Calculated properties

amorphous Al2SiO5, reaction Al-O + H2 → Al-H + H-O of one molecule with one Al-O bond, at one 1.76 Å bond picked as typical, with the attacked Al bonded to 4 O, and the leaving O to 3 Al at angles of 114° and 128° to the bond | rev-vdW-DF2 on r2SCAN+rVV10 geometries (remark: not checked against measurements; a learned potential made the glass; the search is unsure in glasses with a metal) | energy of the pre-reaction complex relative to the gas-phase molecule and the bare glass: 0.05 eV
amorphous-phase Si2N2O, reaction Si-N + H2S → Si-SH + H-N of one molecule with one Si-N bond, at one 1.72 Å bond picked for a low transition state, with the attacked Si bonded to 1 O and 3 N, and the leaving N to 3 Si at angles of 87° and 122° to the bond | rev-vdW-DF2 on r2SCAN+rVV10 geometries (remark: not checked against measurements; a learned potential made the glass) | energy of the pre-reaction complex relative to the gas-phase molecule and the bare glass: 0.38 eV
hydrogenated amorphous silicon carbide (a-SiC:H, 42 at.% H, Si40C44H60 cell), reaction Si-H + CH3OH → Si-OCH3 + H2 of one molecule with one Si-H bond, at one 1.48 Å bond picked as typical, with the attacked Si bonded to 1 H, 1 C and 2 Si, and the leaving H to 1 Si | r2SCAN+rVV10 (remark: not checked against measurements; the glass is a bond-switching model) | energy of the pre-reaction complex relative to the gas-phase molecule and the bare glass: 0.06 eV
non-crystalline SiOₓ of composition x = 1.75 (Si40O70 cell), reaction Si-Si + NH3 → Si-NH2 + H-Si of one molecule with one Si-Si bond, at one 2.32 Å bond picked as typical, with the attacked Si bonded to 3 O and 1 Si, and the leaving Si to 2 O and 2 Si at angles of 106°, 106° and 117° to the bond | rev-vdW-DF2 on r2SCAN+rVV10 geometries (remark: not checked against measurements; the glass is a bond-switching model; other bonds change too) | energy of the pre-reaction complex relative to the gas-phase molecule and the bare glass: -0.15 eV
amorphous SiOₓ with x = 1.5 (modelled as Si44O66), reaction Si-Si + H2 → Si-H + H-Si of one molecule with one Si-Si bond, at one 2.36 Å bond picked for a low transition state, with the attacked Si bonded to 2 O and 2 Si, and the leaving Si to 2 O and 2 Si at angles of 97°, 115° and 117° to the bond | r2SCAN+rVV10 (remark: not checked against measurements; the glass is a bond-switching model) | energy of the pre-reaction complex relative to the gas-phase molecule and the bare glass: 0.33 eV
amorphous-phase Al3O3N, reaction Al-N + NH3 → Al-NH2 + H-N of one molecule with one Al-N bond, at one 1.88 Å bond picked for a low transition state and for a low product, with the attacked Al bonded to 4 O and 1 N, and the leaving N to 4 Al at angles of 89°, 109° and 110° to the bond | rev-vdW-DF2 on r2SCAN+rVV10 geometries (remark: not checked against measurements; a learned potential made the glass; other bonds change too; the search is unsure in glasses with a metal) | energy of the pre-reaction complex relative to the gas-phase molecule and the bare glass: 0.68 eV
amorphous-phase As2Se3, reaction As-Se + H2 → As-H + H-Se of one molecule with one As-Se bond, at one 2.44 Å bond picked for a low transition state, with the attacked As bonded to 3 Se, and the leaving Se to 2 As at an angle of 84° to the bond | PBE0-D3(BJ) on r2SCAN+rVV10 geometries (remark: not checked against measurements; a learned potential made the glass) | energy of the pre-reaction complex relative to the gas-phase molecule and the bare glass: 0.16 eV
Si-rich a-SiN:H with 13 at.% H (Si52N56H16 model), reaction Si-Si + H2 → Si-H + H-Si of one molecule with one Si-Si bond, at one 2.6 Å bond picked for a low transition state, with the attacked Si bonded to 2 N and 2 Si, and the leaving Si to 1 N and 3 Si at angles of 109°, 112° and 126° to the bond | rev-vdW-DF2 on r2SCAN+rVV10 geometries (remark: not checked against measurements; the glass is a bond-switching model) | energy of the pre-reaction complex relative to the gas-phase molecule and the bare glass: -0.12 eV
amorphous-phase Nb2O5, reaction Nb-O + H2 → Nb-H + H-O of one molecule with one Nb-O bond, at one 1.88 Å bond picked for a low transition state and for a low product, with the attacked Nb bonded to 5 O, and the leaving O to 2 Nb at an angle of 99° to the bond | PBE0-D3(BJ) on r2SCAN+rVV10 geometries (remark: not checked against measurements; a learned potential made the glass; the search is unsure in glasses with a metal) | energy of the pre-reaction complex relative to the gas-phase molecule and the bare glass: 0.38 eV
amorphous SiO2 with one OH group to six Si (modelled as Si36O75H6), reaction Si-OH + H2S → Si-SH + H2O of one molecule with one Si-OH bond, at one 1.61 Å bond picked as typical, with the attacked Si bonded to 4 O, and the leaving O to 1 H and 1 Si at an angle of 117° to the bond | r2SCAN on r2SCAN+rVV10 geometries (remark: not checked against measurements; the glass is a bond-switching model) | energy of the pre-reaction complex relative to the gas-phase molecule and the bare glass: 0.07 eV
amorphous-phase Zn2SiO4, reaction Si-O + NH3 → Si-NH2 + H-O of one molecule with one Si-O bond, at one 1.6 Å bond picked for a low transition state, with the attacked Si bonded to 4 O, and the leaving O to 1 Si and 1 Zn at an angle of 109° to the bond | PBE0-D3(BJ) on r2SCAN+rVV10 geometries (remark: not checked against measurements; a learned potential made the glass; other bonds change too; the search is unsure in glasses with a metal; includes a lasting rearrangement of the glass) | energy of the pre-reaction complex relative to the gas-phase molecule and the bare glass: -0.85 eV
a-C:H with a hydrogen content of 36 at.% (simulation cell C96H54), reaction C=C + HCl → C(Cl)-CH of one molecule with one C=C bond, at one 1.34 Å bond picked for a low transition state, with the attacked C bonded to 3 C, and the double bond's other C to 1 H and 2 C at angles of 119° and 126° to the bond | r2SCAN+rVV10 (remark: not checked against measurements; the glass is a bond-switching model) | energy of the pre-reaction complex relative to the gas-phase molecule and the bare glass: -0.25 eV